Relaxed structures from a DFT study of Sn at the Σ11 (113)[1-10] symmetric tilt grain boundary in bcc Mo

They can include metastable forms and reference structures, such as a clean host or a free molecule. Learned potentials proposed many of the starting structures, and made any amorphous part.

A periodic cell (Mo167Sn), relaxed in r2SCAN with the first 24 atoms held:
168
Lattice="6.6838 7.3892 0 -6.6838 7.3892 0 0 0 27.1508" pbc="T T T"
Mo -1.114 4.393 0.204
Mo 3.342 4.393 0.204
Mo -5.57 7.175 0.159
Mo -1.114 7.175 0.159
Mo 3.342 7.175 0.159
Mo 1.114 11.782 0.204
Mo -1.114 1.754 0.411
Mo -3.342 9.143 0.411
Mo 1.114 9.143 0.411
Mo -3.342 6.43 1.465
Mo 1.114 6.43 1.465
Mo 5.57 6.43 1.465
Mo -3.342 3.718 1.669
Mo 1.114 3.717 1.669
Mo -1.114 11.107 1.669
Mo -5.57 8.432 25.178
Mo -1.114 8.432 25.178
Mo 3.342 8.432 25.178
Mo 1.114 3.627 25.896
Mo -1.114 11.016 25.896
Mo 3.342 11.016 25.896
Mo -3.342 6.364 26.037
Mo 1.114 6.364 26.037
Mo 5.57 6.364 26.037
Mo -5.57 8.519 2.285
Mo -1.114 8.52 2.284
Mo 3.343 8.519 2.284
Mo -1.114 5.719 2.749
Mo 3.341 5.719 2.75
Mo 1.113 13.108 2.749
Mo -1.115 3.077 3.086
Mo -3.342 10.467 3.085
Mo 1.114 10.467 3.085
Mo -3.341 7.795 3.657
Mo 1.115 7.795 3.656
Mo 5.571 7.795 3.657
Mo -3.343 5.05 4.145
Mo 1.114 5.048 4.144
Mo -1.114 12.439 4.145
Mo 1.115 2.411 4.57
Mo -1.112 9.799 4.57
Mo 3.343 9.8 4.57
Mo -5.569 7.094 5.072
Mo -1.113 7.093 5.069
Mo 3.343 7.093 5.07
Mo -1.114 4.407 5.546
Mo 3.343 4.406 5.546
Mo 1.115 11.796 5.546
Mo -1.113 1.74 5.993
Mo -3.341 9.129 5.993
Mo 1.115 9.13 5.993
Mo -3.339 6.433 6.48
Mo 1.116 6.433 6.477
Mo 5.572 6.433 6.48
Mo -3.342 3.742 6.964
Mo 1.116 3.739 6.966
Mo -1.112 11.131 6.965
Mo -5.568 8.446 7.441
Mo -1.112 8.446 7.439
Mo 3.343 8.445 7.44
Mo -1.113 5.745 7.924
Mo 3.344 5.745 7.924
Mo 1.116 13.136 7.925
Mo -1.113 3.078 8.382
Mo -3.337 10.467 8.382
Mo 1.117 10.466 8.383
Mo -3.341 7.792 8.841
Mo 1.116 7.789 8.839
Mo 5.572 7.792 8.842
Mo 1.116 5.071 9.347
Mo -3.343 5.071 9.354
Mo -1.109 12.46 9.355
Mo 1.117 2.45 9.807
Mo -1.107 9.832 9.796
Mo 3.342 9.832 9.796
Mo -5.568 7.078 10.249
Mo -1.108 7.076 10.239
Mo 3.341 7.076 10.241
Mo -1.116 4.414 10.868
Mo 3.352 4.412 10.868
Mo 1.117 11.801 10.877
Mo -1.121 1.76 11.179
Mo -3.329 9.147 11.179
Mo 1.118 9.149 11.181
Mo -3.336 6.343 11.592
Mo 1.117 6.341 11.591
Mo 5.57 6.344 11.593
Mo -3.35 3.759 12.311
Mo 1.117 3.755 12.256
Mo -1.1 11.147 12.312
Mo -5.566 8.414 12.446
Mo -1.1 8.401 12.449
Mo 3.335 8.402 12.45
Mo -1.214 2.978 13.73
Mo -3.323 7.603 13.723
Mo 1.118 7.602 13.736
Mo 5.56 7.607 13.723
Mo -3.236 10.366 13.731
Mo 1.116 10.382 13.774
Mo -1.121 5.663 14.035
Mo 3.352 5.662 14.032
Mo 1.116 13.036 13.99
Mo -5.567 8.28 15.032
Mo -1.113 8.383 15.042
Mo 3.349 8.383 15.042
Sn 1.118 3.751 15.13
Mo -1.091 11.079 15.244
Mo 3.324 11.08 15.243
Mo -3.339 6.277 15.865
Mo 5.571 6.276 15.863
Mo 1.118 6.378 15.926
Mo -1.094 1.706 16.319
Mo -3.357 9.093 16.319
Mo 1.117 9.087 16.335
Mo -1.151 4.359 16.702
Mo 3.385 4.357 16.704
Mo 1.117 11.72 16.67
Mo -5.567 6.992 17.231
Mo -1.124 7.024 17.248
Mo 3.358 7.024 17.248
Mo 1.117 2.339 17.748
Mo -1.107 9.744 17.732
Mo 3.342 9.745 17.731
Mo -3.344 4.997 18.16
Mo 1.116 4.997 18.16
Mo -1.109 12.386 18.16
Mo -3.335 7.7 18.657
Mo 1.117 7.717 18.68
Mo 5.566 7.7 18.656
Mo -1.115 2.997 19.139
Mo -3.337 10.387 19.14
Mo 1.116 10.387 19.136
Mo -1.113 5.669 19.591
Mo 3.345 5.669 19.592
Mo 1.115 13.058 19.591
Mo -5.569 8.36 20.065
Mo -1.113 8.359 20.074
Mo 3.343 8.359 20.074
Mo 1.116 3.661 20.558
Mo -1.116 11.049 20.554
Mo 3.347 11.049 20.555
Mo -3.343 6.344 21.022
Mo 1.115 6.337 21.025
Mo 5.573 6.344 21.022
Mo -1.109 1.654 21.515
Mo -3.343 9.043 21.516
Mo 1.115 9.047 21.525
Mo -1.114 4.321 21.973
Mo 3.343 4.321 21.973
Mo 1.115 11.709 21.973
Mo -5.569 6.992 22.438
Mo -1.113 6.995 22.432
Mo 3.343 6.995 22.432
Mo 1.115 2.322 22.934
Mo -1.114 9.713 22.942
Mo 3.344 9.713 22.942
Mo -3.342 4.945 23.39
Mo 1.114 4.946 23.39
Mo -1.115 12.334 23.389
Mo -3.341 7.701 23.83
Mo 1.115 7.702 23.833
Mo 5.57 7.701 23.831
Mo -1.113 2.979 24.475
Mo -3.343 10.368 24.475
Mo 1.113 10.369 24.478
Mo -1.113 5.626 24.768
Mo 3.343 5.625 24.768
Mo 1.115 13.016 24.767

A periodic cell (Mo167Sn), relaxed in r2SCAN with the first 24 atoms held:
168
Lattice="6.6838 7.3892 0 -6.6838 7.3892 0 0 0 27.1508" pbc="T T T"
Mo -1.114 4.393 0.204
Mo 3.342 4.393 0.204
Mo -5.57 7.175 0.159
Mo -1.114 7.175 0.159
Mo 3.342 7.175 0.159
Mo 1.114 11.782 0.204
Mo -1.114 1.754 0.411
Mo -3.342 9.143 0.411
Mo 1.114 9.143 0.411
Mo -3.342 6.43 1.465
Mo 1.114 6.43 1.465
Mo 5.57 6.43 1.465
Mo -3.342 3.718 1.669
Mo 1.114 3.717 1.669
Mo -1.114 11.107 1.669
Mo -5.57 8.432 25.178
Mo -1.114 8.432 25.178
Mo 3.342 8.432 25.178
Mo 1.114 3.627 25.896
Mo -1.114 11.016 25.896
Mo 3.342 11.016 25.896
Mo -3.342 6.364 26.037
Mo 1.114 6.364 26.037
Mo 5.57 6.364 26.037
Mo -5.57 8.524 2.282
Mo -1.114 8.524 2.282
Mo 3.342 8.525 2.28
Mo -1.115 5.724 2.749
Mo 1.113 13.114 2.749
Mo 3.341 5.724 2.752
Mo -1.115 3.083 3.086
Mo -3.342 10.473 3.084
Mo 1.112 10.473 3.085
Mo -3.342 7.803 3.654
Mo 1.114 7.804 3.652
Mo 5.57 7.804 3.652
Mo -3.343 5.058 4.139
Mo 1.114 5.058 4.143
Mo -1.116 12.448 4.144
Mo 1.115 2.42 4.569
Mo -1.115 9.81 4.569
Mo 3.343 9.809 4.571
Mo -5.571 7.104 5.069
Mo -1.113 7.104 5.07
Mo 3.342 7.105 5.068
Mo -1.111 4.419 5.544
Mo 3.341 4.418 5.549
Mo 1.111 11.808 5.544
Mo -1.113 1.753 5.992
Mo -3.343 9.145 5.987
Mo 1.113 9.142 5.992
Mo -3.342 6.448 6.476
Mo 1.118 6.448 6.478
Mo 5.567 6.448 6.477
Mo -3.342 3.755 6.954
Mo 1.118 3.757 6.965
Mo -1.117 11.146 6.965
Mo -5.568 8.465 7.437
Mo -1.115 8.466 7.437
Mo 3.342 8.458 7.439
Mo -1.111 5.764 7.924
Mo 3.343 5.764 7.927
Mo 1.111 13.154 7.924
Mo -1.111 3.092 8.38
Mo -3.341 10.483 8.397
Mo 1.113 10.482 8.381
Mo -3.341 7.82 8.823
Mo 1.113 7.812 8.84
Mo 5.573 7.811 8.839
Mo -3.342 5.081 9.31
Mo 1.116 5.094 9.353
Mo -1.116 12.483 9.353
Mo 1.118 2.47 9.799
Mo -1.116 9.859 9.8
Mo 3.343 9.861 9.788
Mo -5.57 7.102 10.234
Mo -1.113 7.101 10.234
Mo 3.343 7.104 10.245
Mo -1.103 4.435 10.888
Mo 3.343 4.43 10.886
Mo 1.105 11.824 10.886
Mo -1.117 1.798 11.175
Mo -3.341 9.175 11.202
Mo 1.12 9.187 11.175
Mo -3.342 6.326 11.479
Mo 1.127 6.373 11.592
Mo 5.56 6.373 11.59
Mo -3.341 3.784 12.301
Mo 1.109 3.804 12.322
Mo -1.106 11.193 12.321
Mo -5.628 8.459 12.442
Mo -1.054 8.456 12.442
Mo 3.342 8.452 12.452
Sn -3.341 7.64 13.734
Mo 1.14 7.641 13.725
Mo 5.547 7.638 13.725
Mo -1.118 3.033 13.787
Mo 1.12 10.422 13.787
Mo -3.34 10.478 13.78
Mo 3.341 5.657 14.003
Mo -1.129 5.658 14.094
Mo 1.13 13.049 14.091
Mo 3.344 8.379 15.049
Mo -5.624 8.362 15.064
Mo -1.057 8.362 15.064
Mo 1.115 3.69 15.253
Mo -1.112 11.079 15.252
Mo 3.343 11.064 15.266
Mo 1.12 6.26 15.856
Mo 5.567 6.261 15.857
Mo -3.341 6.235 15.953
Mo -1.119 1.675 16.347
Mo -3.34 9.048 16.319
Mo 1.122 9.064 16.347
Mo -1.107 4.312 16.683
Mo 3.343 4.311 16.689
Mo 1.109 11.701 16.684
Mo 3.343 6.987 17.236
Mo -5.579 6.987 17.257
Mo -1.103 6.986 17.257
Mo 1.116 2.34 17.738
Mo -1.112 9.729 17.737
Mo 3.344 9.734 17.748
Mo -3.342 4.969 18.193
Mo 1.117 4.978 18.161
Mo -1.117 12.367 18.161
Mo -3.341 7.694 18.68
Mo 1.115 7.682 18.661
Mo 5.57 7.683 18.661
Mo -1.114 2.98 19.141
Mo -3.34 10.367 19.126
Mo 1.115 10.369 19.14
Mo -1.112 5.651 19.588
Mo 3.343 5.651 19.586
Mo 1.113 13.04 19.588
Mo -5.569 8.347 20.075
Mo -1.114 8.346 20.076
Mo 3.342 8.34 20.072
Mo 1.117 3.647 20.557
Mo -1.116 11.036 20.557
Mo 3.343 11.036 20.57
Mo -3.342 6.329 21.034
Mo 1.115 6.33 21.033
Mo 5.568 6.33 21.033
Mo -1.112 1.641 21.52
Mo -3.341 9.034 21.526
Mo 1.113 9.03 21.519
Mo -1.113 4.309 21.978
Mo 3.342 4.308 21.973
Mo 1.111 11.698 21.977
Mo -5.571 6.984 22.433
Mo -1.113 6.984 22.434
Mo 3.342 6.985 22.434
Mo 1.115 2.316 22.945
Mo -1.115 9.705 22.943
Mo 3.342 9.704 22.941
Mo -3.343 4.941 23.395
Mo 1.115 4.94 23.39
Mo -1.116 12.329 23.39
Mo -3.342 7.696 23.833
Mo 1.114 7.698 23.835
Mo 5.57 7.698 23.835
Mo -1.114 2.976 24.474
Mo -3.342 10.366 24.476
Mo 1.112 10.366 24.475
Mo -1.113 5.623 24.77
Mo 3.342 5.622 24.768
Mo 1.114 13.012 24.77

A slab (Mo167Sn), relaxed in r2SCAN with the first 24 atoms held:
168
Lattice="6.6838 7.3892 0 -6.6838 7.3892 0 0 0 38.97" pbc="T T F"
Mo -5.569 8.437 18.043
Mo -1.113 8.437 18.043
Mo 3.343 8.437 18.043
Mo 1.115 3.625 18.766
Mo -1.113 11.015 18.766
Mo 3.343 11.015 18.766
Mo -3.341 6.361 18.899
Mo 1.115 6.361 18.899
Mo 5.571 6.361 18.899
Mo -1.113 4.411 20.211
Mo 3.343 4.411 20.211
Mo -5.569 7.198 20.186
Mo -1.113 7.197 20.186
Mo 3.343 7.198 20.186
Mo 1.115 11.8 20.211
Mo -1.113 1.77 20.384
Mo -3.341 9.159 20.384
Mo 1.115 9.159 20.384
Mo -3.341 6.44 21.475
Mo 1.115 6.44 21.475
Mo 5.571 6.44 21.475
Mo -3.341 3.725 21.682
Mo 1.115 3.724 21.682
Mo -1.113 11.114 21.682
Mo -3.343 7.728 6.513
Mo 1.112 7.727 6.513
Mo 5.568 7.728 6.513
Mo -1.116 2.901 6.933
Mo -3.344 10.29 6.933
Mo 1.112 10.29 6.933
Mo -1.115 5.6 7.366
Mo 3.341 5.6 7.366
Mo 1.113 12.989 7.366
Mo -5.57 8.326 7.699
Mo -1.114 8.326 7.699
Mo 3.342 8.326 7.699
Mo 1.114 3.62 8.156
Mo -1.113 11.01 8.156
Mo 3.342 11.01 8.156
Mo -3.342 6.35 8.604
Mo 5.57 6.35 8.604
Mo 1.114 6.35 8.604
Mo -1.113 1.691 9.157
Mo -3.34 9.08 9.157
Mo 1.115 9.08 9.157
Mo -1.112 4.372 9.605
Mo 3.344 4.372 9.605
Mo 1.116 11.761 9.605
Mo -5.569 7.043 10.102
Mo -1.113 7.043 10.102
Mo 3.343 7.043 10.102
Mo 1.115 2.324 10.552
Mo -1.113 9.714 10.552
Mo 3.343 9.714 10.552
Mo -3.341 4.999 11.034
Mo 1.115 4.999 11.035
Mo -1.113 12.388 11.035
Mo -3.342 7.679 11.515
Mo 1.114 7.679 11.515
Mo 5.57 7.679 11.515
Mo -1.113 2.984 12.008
Mo -3.341 10.373 12.008
Mo 1.115 10.374 12.008
Mo -1.114 5.663 12.464
Mo 3.342 5.663 12.464
Mo 1.114 13.052 12.465
Mo -5.569 8.359 12.944
Mo -1.113 8.359 12.944
Mo 3.343 8.359 12.944
Mo 1.115 3.65 13.4
Mo -1.113 11.039 13.4
Mo 3.342 11.039 13.4
Mo -3.341 6.343 13.88
Mo 1.115 6.343 13.88
Mo 5.571 6.343 13.88
Mo -1.113 1.651 14.368
Mo -3.341 9.04 14.368
Mo 1.115 9.04 14.368
Mo -1.113 4.321 14.841
Mo 3.343 4.321 14.841
Mo 1.115 11.711 14.841
Mo -5.569 6.999 15.293
Mo -1.113 6.999 15.293
Mo 3.343 6.999 15.293
Mo 1.115 2.323 15.811
Mo -1.113 9.712 15.811
Mo 3.343 9.712 15.811
Mo -3.342 4.942 16.244
Mo 1.114 4.942 16.243
Mo -1.113 12.332 16.244
Mo -3.342 7.696 16.695
Mo 1.114 7.696 16.695
Mo 5.57 7.696 16.695
Mo -1.114 2.978 17.334
Mo -3.342 10.368 17.334
Mo 1.114 10.368 17.334
Mo -1.113 5.626 17.642
Mo 3.343 5.626 17.642
Mo 1.115 13.016 17.642
Mo -5.568 8.526 22.316
Mo -1.113 8.529 22.312
Mo 3.345 8.528 22.312
Mo -1.113 5.726 22.773
Mo 3.341 5.726 22.772
Mo 1.115 13.12 22.765
Mo -1.112 3.087 23.093
Mo -3.342 10.477 23.094
Mo 1.116 10.478 23.098
Mo -3.341 7.81 23.676
Mo 1.115 7.812 23.673
Mo 5.572 7.81 23.676
Mo -3.338 5.067 24.16
Mo 1.115 5.065 24.165
Mo -1.114 12.456 24.16
Mo 1.116 2.427 24.594
Mo -1.114 9.812 24.59
Mo 3.346 9.812 24.59
Mo -5.568 7.11 25.104
Mo -1.112 7.111 25.097
Mo 3.344 7.111 25.097
Mo -1.111 4.419 25.574
Mo 3.341 4.419 25.575
Mo 1.115 11.807 25.553
Mo -1.113 1.759 26.016
Mo -3.339 9.147 26.017
Mo 1.116 9.139 26.01
Mo -3.342 6.449 26.494
Mo 5.574 6.449 26.494
Mo 1.116 6.452 26.487
Mo -3.341 3.763 26.975
Mo 1.117 3.755 26.997
Mo -1.11 11.153 26.974
Mo -5.568 8.463 27.46
Mo -1.117 8.457 27.462
Mo 3.349 8.456 27.462
Mo -1.109 5.777 27.942
Mo 3.342 5.776 27.943
Mo 1.117 13.166 27.948
Mo -1.106 3.101 28.419
Mo -3.346 10.49 28.419
Mo 1.117 10.495 28.398
Mo -3.332 7.83 28.869
Mo 1.116 7.819 28.867
Mo 5.566 7.83 28.868
Mo 1.116 5.156 29.349
Mo -3.328 5.147 29.364
Mo -1.122 12.536 29.364
Mo -1.111 9.859 29.809
Mo 3.344 9.858 29.808
Mo 1.117 2.442 29.904
Mo -5.567 7.076 30.279
Mo -1.114 7.121 30.374
Mo 3.346 7.12 30.374
Mo -1.114 4.429 30.808
Mo 3.346 4.428 30.808
Mo 1.115 11.763 30.797
Mo -1.176 1.718 31.242
Mo -3.276 9.109 31.242
Mo 1.116 9.116 31.257
Mo -3.397 6.41 31.617
Mo 1.117 6.391 31.623
Mo 5.632 6.408 31.616
Mo 1.117 3.786 32.016
Mo -1.091 11.092 32.028
Mo 3.321 11.092 32.026
Mo -1.088 8.513 32.456
Mo 3.321 8.515 32.457
Sn -5.568 8.359 32.795

A slab (Mo167Sn), relaxed in r2SCAN with the first 24 atoms held:
168
Lattice="6.6838 7.3892 0 -6.6838 7.3892 0 0 0 38.97" pbc="T T F"
Mo -5.569 8.437 18.043
Mo -1.113 8.437 18.043
Mo 3.343 8.437 18.043
Mo 1.115 3.625 18.766
Mo -1.113 11.015 18.766
Mo 3.343 11.015 18.766
Mo -3.341 6.361 18.899
Mo 1.115 6.361 18.899
Mo 5.571 6.361 18.899
Mo -1.113 4.411 20.211
Mo 3.343 4.411 20.211
Mo -5.569 7.198 20.186
Mo -1.113 7.197 20.186
Mo 3.343 7.198 20.186
Mo 1.115 11.8 20.211
Mo -1.113 1.77 20.384
Mo -3.341 9.159 20.384
Mo 1.115 9.159 20.384
Mo -3.341 6.44 21.475
Mo 1.115 6.44 21.475
Mo 5.571 6.44 21.475
Mo -3.341 3.725 21.682
Mo 1.115 3.724 21.682
Mo -1.113 11.114 21.682
Mo 5.562 7.642 6.504
Mo -3.338 7.712 6.526
Mo 1.096 7.714 6.527
Sn -1.12 5.575 6.839
Mo -1.118 2.753 6.925
Mo -3.365 10.31 6.949
Mo 1.122 10.31 6.95
Mo 3.328 5.6 7.376
Mo 1.116 12.99 7.376
Mo -5.567 8.311 7.695
Mo 3.328 8.312 7.695
Mo -1.121 8.369 7.729
Mo 1.082 3.63 8.155
Mo -1.12 11.035 8.166
Mo 3.364 11.02 8.154
Mo 5.565 6.348 8.634
Mo -3.36 6.369 8.634
Mo 1.121 6.37 8.633
Mo -1.119 1.644 9.169
Mo -3.355 9.092 9.15
Mo 1.118 9.092 9.15
Mo -1.119 4.369 9.611
Mo 3.334 4.366 9.613
Mo 1.113 11.756 9.614
Mo -5.567 7.038 10.11
Mo -1.119 7.018 10.069
Mo 3.329 7.039 10.109
Mo 1.107 2.328 10.541
Mo 3.34 9.718 10.539
Mo -1.119 9.717 10.555
Mo -3.341 4.997 11.038
Mo 1.105 4.998 11.038
Mo -1.119 12.388 11.041
Mo -3.345 7.682 11.518
Mo 1.108 7.683 11.518
Mo 5.566 7.688 11.53
Mo -1.118 2.985 11.996
Mo -3.348 10.372 12.009
Mo 1.112 10.372 12.01
Mo -1.117 5.668 12.468
Mo 3.333 5.661 12.465
Mo 1.115 13.05 12.465
Mo -5.577 8.359 12.944
Mo -1.117 8.351 12.93
Mo 3.342 8.359 12.944
Mo 1.108 3.649 13.396
Mo -1.117 11.041 13.405
Mo 3.342 11.039 13.396
Mo -3.344 6.344 13.881
Mo 1.11 6.344 13.882
Mo 5.568 6.339 13.882
Mo -1.116 1.655 14.383
Mo -3.344 9.043 14.371
Mo 1.111 9.042 14.371
Mo -1.117 4.318 14.834
Mo 3.338 4.32 14.842
Mo 1.113 11.71 14.842
Mo -5.571 6.997 15.294
Mo -1.116 7.001 15.294
Mo 3.339 6.997 15.294
Mo 1.111 2.324 15.809
Mo -1.115 9.711 15.808
Mo 3.341 9.712 15.809
Mo -3.343 4.941 16.244
Mo 1.112 4.942 16.243
Mo -1.116 12.332 16.247
Mo -3.343 7.698 16.695
Mo 1.112 7.698 16.695
Mo 5.569 7.695 16.691
Mo -1.115 2.98 17.342
Mo -3.342 10.369 17.335
Mo 1.112 10.369 17.334
Mo -1.114 5.626 17.638
Mo 3.341 5.627 17.643
Mo 1.115 13.017 17.643
Mo -5.568 8.526 22.313
Mo -1.112 8.527 22.313
Mo 3.344 8.527 22.313
Mo -1.113 5.727 22.773
Mo 3.342 5.727 22.774
Mo 1.115 13.116 22.773
Mo -1.113 3.087 23.094
Mo -3.341 10.476 23.094
Mo 1.115 10.476 23.094
Mo -3.34 7.811 23.676
Mo 1.115 7.812 23.676
Mo 5.571 7.812 23.677
Mo -3.34 5.069 24.159
Mo 1.115 5.069 24.159
Mo -1.112 12.458 24.159
Mo 1.117 2.426 24.593
Mo -1.112 9.816 24.593
Mo 3.344 9.816 24.593
Mo -5.568 7.112 25.101
Mo -1.112 7.112 25.101
Mo 3.344 7.112 25.101
Mo -1.113 4.42 25.574
Mo 3.343 4.42 25.574
Mo 1.115 11.809 25.574
Mo -1.111 1.757 26.015
Mo -3.339 9.146 26.015
Mo 1.117 9.146 26.015
Mo -3.34 6.449 26.493
Mo 1.116 6.449 26.493
Mo 5.572 6.449 26.493
Mo -3.339 3.765 26.973
Mo 1.116 3.765 26.973
Mo -1.112 11.154 26.973
Mo -5.567 8.458 27.46
Mo -1.111 8.458 27.46
Mo 3.344 8.458 27.46
Mo -1.111 5.779 27.945
Mo 3.345 5.779 27.945
Mo 1.117 13.168 27.945
Mo -1.111 3.104 28.415
Mo -3.339 10.494 28.415
Mo 1.117 10.494 28.415
Mo -3.339 7.827 28.869
Mo 1.117 7.827 28.869
Mo 5.573 7.827 28.869
Mo -3.339 5.155 29.365
Mo 1.117 5.155 29.365
Mo -1.111 12.544 29.365
Mo 1.117 2.473 29.816
Mo -1.111 9.862 29.816
Mo 3.345 9.862 29.816
Mo -5.568 7.131 30.364
Mo -1.112 7.131 30.364
Mo 3.344 7.131 30.364
Mo -1.112 4.403 30.817
Mo 3.344 4.403 30.817
Mo 1.116 11.792 30.817
Mo -1.112 1.718 31.27
Mo -3.34 9.107 31.27
Mo 1.116 9.107 31.27
Mo -3.34 6.387 31.605
Mo 1.116 6.387 31.605
Mo 5.572 6.387 31.605
Mo 1.115 3.686 32.036
Mo -1.113 11.075 32.036
Mo 3.343 11.075 32.036
Mo -5.569 8.511 32.46
Mo -1.113 8.511 32.46
Mo 3.343 8.511 32.46

A slab (Mo167Sn), relaxed in r2SCAN with the first 24 atoms held:
168
Lattice="6.6838 7.3892 0 -6.6838 7.3892 0 0 0 38.97" pbc="T T F"
Mo -5.569 8.437 18.043
Mo -1.113 8.437 18.043
Mo 3.343 8.437 18.043
Mo 1.115 3.625 18.766
Mo -1.113 11.015 18.766
Mo 3.343 11.015 18.766
Mo -3.341 6.361 18.899
Mo 1.115 6.361 18.899
Mo 5.571 6.361 18.899
Mo -1.113 4.411 20.211
Mo 3.343 4.411 20.211
Mo -5.569 7.198 20.186
Mo -1.113 7.197 20.186
Mo 3.343 7.198 20.186
Mo 1.115 11.8 20.211
Mo -1.113 1.77 20.384
Mo -3.341 9.159 20.384
Mo 1.115 9.159 20.384
Mo -3.341 6.44 21.475
Mo 1.115 6.44 21.475
Mo 5.571 6.44 21.475
Mo -3.341 3.725 21.682
Mo 1.115 3.724 21.682
Mo -1.113 11.114 21.682
Mo -3.341 7.32 6.537
Mo 5.58 7.747 6.504
Mo 1.102 7.75 6.503
Sn -3.343 10.211 6.524
Mo -1.119 2.93 6.947
Mo 1.118 10.316 6.947
Mo -1.103 5.678 7.332
Mo 1.104 13.066 7.334
Mo 3.341 5.588 7.389
Mo -5.538 8.327 7.688
Mo -1.146 8.327 7.687
Mo 3.343 8.33 7.679
Mo 1.066 3.644 8.178
Mo -1.065 11.034 8.177
Mo 3.345 11.041 8.163
Mo 1.132 6.37 8.596
Mo 5.553 6.369 8.595
Mo -3.341 6.318 8.71
Mo -1.115 1.694 9.147
Mo 1.118 9.085 9.147
Mo -3.34 9.031 9.187
Mo 3.343 4.34 9.57
Mo -1.103 4.373 9.615
Mo 1.106 11.763 9.614
Mo -5.587 7.047 10.093
Mo -1.094 7.046 10.094
Mo 3.343 7.046 10.1
Mo 1.118 2.326 10.544
Mo -1.115 9.716 10.544
Mo 3.343 9.715 10.547
Mo 1.117 4.999 11.035
Mo -1.115 12.388 11.036
Mo -3.341 4.999 11.063
Mo -3.341 7.69 11.52
Mo 1.118 7.683 11.512
Mo 5.568 7.682 11.512
Mo -1.105 2.983 11.999
Mo -3.341 10.378 12.004
Mo 1.108 10.372 12.001
Mo 3.343 5.659 12.447
Mo -1.115 5.667 12.466
Mo 1.116 13.057 12.467
Mo -5.567 8.362 12.94
Mo -1.115 8.361 12.939
Mo 3.344 8.362 12.946
Mo 1.115 3.654 13.398
Mo -1.113 11.043 13.397
Mo 3.343 11.039 13.4
Mo -3.341 6.345 13.905
Mo 1.117 6.346 13.88
Mo 5.569 6.346 13.881
Mo -1.113 1.654 14.37
Mo -3.341 9.043 14.365
Mo 1.115 9.043 14.37
Mo -1.11 4.321 14.84
Mo 3.342 4.324 14.84
Mo 1.111 11.71 14.84
Mo -5.571 7 15.294
Mo -1.112 7.001 15.293
Mo 3.342 6.999 15.29
Mo 1.116 2.324 15.81
Mo -1.113 9.713 15.809
Mo 3.343 9.713 15.812
Mo -3.341 4.946 16.24
Mo 1.116 4.945 16.244
Mo -1.115 12.334 16.243
Mo -3.342 7.705 16.705
Mo 1.116 7.699 16.695
Mo 5.57 7.699 16.695
Mo -1.113 2.981 17.333
Mo -3.341 10.37 17.331
Mo 1.113 10.371 17.332
Mo -1.112 5.627 17.642
Mo 3.343 5.629 17.642
Mo 1.115 13.016 17.642
Mo -5.568 8.527 22.312
Mo -1.112 8.527 22.312
Mo 3.344 8.527 22.312
Mo -1.114 5.727 22.774
Mo 3.342 5.727 22.774
Mo 1.114 13.116 22.774
Mo -1.113 3.087 23.093
Mo -3.341 10.477 23.094
Mo 1.115 10.477 23.093
Mo -3.341 7.812 23.675
Mo 1.115 7.812 23.676
Mo 5.571 7.812 23.676
Mo -3.341 5.069 24.159
Mo 1.115 5.069 24.159
Mo -1.113 12.458 24.159
Mo 1.116 2.426 24.593
Mo -1.112 9.816 24.593
Mo 3.344 9.816 24.593
Mo -5.568 7.113 25.1
Mo -1.113 7.113 25.1
Mo 3.343 7.112 25.101
Mo -1.114 4.42 25.574
Mo 3.342 4.42 25.574
Mo 1.114 11.809 25.574
Mo -1.112 1.758 26.015
Mo -3.34 9.147 26.015
Mo 1.116 9.147 26.015
Mo -3.341 6.449 26.492
Mo 1.115 6.449 26.493
Mo 5.571 6.449 26.493
Mo -3.34 3.765 26.973
Mo 1.115 3.765 26.973
Mo -1.113 11.155 26.973
Mo -5.568 8.458 27.46
Mo -1.113 8.458 27.46
Mo 3.343 8.458 27.46
Mo -1.112 5.779 27.945
Mo 3.344 5.779 27.945
Mo 1.116 13.168 27.945
Mo -1.112 3.105 28.415
Mo -3.34 10.494 28.414
Mo 1.116 10.494 28.415
Mo -3.34 7.828 28.869
Mo 1.116 7.828 28.869
Mo 5.572 7.828 28.869
Mo -3.34 5.155 29.364
Mo 1.115 5.155 29.365
Mo -1.112 12.544 29.365
Mo 1.116 2.473 29.816
Mo -1.113 9.862 29.816
Mo 3.343 9.862 29.816
Mo -5.569 7.131 30.364
Mo -1.113 7.131 30.364
Mo 3.342 7.131 30.364
Mo -1.114 4.403 30.817
Mo 3.342 4.403 30.818
Mo 1.114 11.792 30.817
Mo -1.113 1.718 31.27
Mo -3.341 9.107 31.27
Mo 1.115 9.107 31.27
Mo -3.341 6.387 31.606
Mo 1.115 6.387 31.606
Mo 5.571 6.387 31.606
Mo 1.114 3.686 32.036
Mo -1.114 11.075 32.036
Mo 3.342 11.075 32.036
Mo -5.57 8.512 32.46
Mo -1.114 8.512 32.46
Mo 3.341 8.511 32.46
